First-principles data

[RPA@r2SCAN] CaO4 in P2/m (remark: doubtful: it includes the strain energy of another functional's geometry): formation energy = -1.05 eV per atom
[HSE06] Ge3As4 in P-43m: calculated direct gap E_g,dir = 0.762 eV
[LDA] CdNaRbF6 in P312, no. 149 (remark: doubtful: it relaxed to a cell whose proportions differ from the given one's by over 8%): elastic stiffness constant C33 = 26.90 GPa, elastic stiffness constant C44 = 17.47 GPa, Hill-averaged Poisson ratio = 0.400, aggregate compressional wave velocity V_P = 3.231 km/s, S-wave velocity of the polycrystalline material = 1.317 km/s, Θ_D (elastic) = 172.7 K
[MACE-MPA-0 (machine-learned potential)] Sn2Hf in Cmcm, no. 63, -1.5% biaxial strain parallel to (001): average volume per atom = 22.3 A^3/atom